Calculated properties

r²SCAN gives orthorhombic antiperovskite Sr3SiO an orientationally averaged static dielectric constant ε(0) of 26.0, an average polar phonon energy of 33 meV and a ⟨ħω_ph⟩ of 21 meV.